Calculated properties

transition-state theory on HSE06-D3(BJ)//r2SCAN+rVV10 run on a-Si3N4 with an areal density of 4.3 per nm² for NH2 and 4.3 per nm² for NH, H2O adsorbed on a full inhibitor layer of methanesulfonic acid (bound by MeSO3H + NH2* → CH3SO3* + NH3; 3.4 per nm²), simulation cell cross-section 1.16 nm² (remark: r2SCAN+rVV10 missed its lab check on layers' densities and losses; one patch of a glass that a learned potential made; the slab has a lower form) finished: Arrhenius E_a for molecular desorption at 250 °C = 0.45 eV, log10 of the molecular desorption rate constant in s⁻¹ at 150 °C = 10.2, log10 of the molecular desorption rate constant in s⁻¹ at 250 °C = 11.2, log10 of the molecular desorption rate constant in s⁻¹ at 350 °C = 11.9, log10 of the molecular desorption rate constant in s⁻¹ at 450 °C = 12.4
transition-state theory on optB88-vdW//r2SCAN+rVV10 run on bare W(110) surface, MoOF4 adsorbed on a full inhibitor layer of bis(dimethylamino)dimethylsilane (bound by SiMe2(NMe2)2 → SiC4H12N* + C2H6N*; 1.3 per nm²), simulation cell cross-section 1.48 nm² (remark: not checked against measurements; with estimated vibrations) finished: Arrhenius E_a for molecular desorption at 400 °C = 1.35 eV, log10 of the molecular desorption rate constant in s⁻¹ at 250 °C = 4.6, log10 of the molecular desorption rate constant in s⁻¹ at 400 °C = 7.6, log10 of the molecular desorption rate constant in s⁻¹ at 550 °C = 9.4
transition-state theory on optB88-vdW//r2SCAN+rVV10 run on a-Al2O3 with a surface OH coverage of 7.2 per nm², (dimethylamino)dimethyl(octyl)silane adsorbed, simulation cell cross-section 2.22 nm² (remark: not checked against measurements; crowded by its periodic images; one patch of a glass that a learned potential made; the slab has a lower form) finished: Arrhenius E_a for molecular desorption at 250 °C = 1.84 eV, log10 of the molecular desorption rate constant in s⁻¹ at 150 °C = 0.7, log10 of the molecular desorption rate constant in s⁻¹ at 250 °C = 4.9, log10 of the molecular desorption rate constant in s⁻¹ at 350 °C = 7.7, log10 of the molecular desorption rate constant in s⁻¹ at 450 °C = 9.7
transition-state theory on HSE06-D3(BJ)//r2SCAN+rVV10 run on a-SiO2 with a surface OH coverage of 4.1 per nm², bis(2,4-dimethylpentadienyl)ruthenium adsorbed on a full inhibitor layer of bis(dimethylamino)dimethylsilane (bound by SiMe2(NMe2)2 + H* → SiC4H12N* + C2H7N; 2.1 per nm²), simulation cell cross-section 1.45 nm² (remark: not checked against measurements; one patch of a glass that a learned potential made; the slab has a lower form; with estimated vibrations) finished: Arrhenius E_a for molecular desorption at 250 °C = 0.81 eV, log10 of the molecular desorption rate constant in s⁻¹ at 150 °C = 9.3, log10 of the molecular desorption rate constant in s⁻¹ at 250 °C = 11.1, log10 of the molecular desorption rate constant in s⁻¹ at 350 °C = 12.4